- Zr3TiO8 (zirconium titanium oxide) (I-42m): DFT-r2SCAN vibrational frequency with the highest IR intensity 522 1/cm, intensity of the strongest infrared line 5728 km/mol, total infrared absorption intensity 16266 km/mol, highest polar longitudinal optical phonon frequency 799 1/cm